compound; symmetry; system; functional; largest lasting moment of a d shell in the paramagnet [μB]; largest instantaneous moment of a d shell [μB]
FeRh2In; P4/mmm, tetragonal; 67% unlike-species pairs, P4/mmm ordering; PBEsol+DMFT; 2.934; 3.064